First-principles data

clausthalite (PbSe) / PET-OMAD-S (machine-learned potential) (remark: without LO-TO splitting) / ω_max(Γ): 50 cm⁻¹ [experimental value: zone-centre TO phonon 5.4 meV (far-infrared reflection)]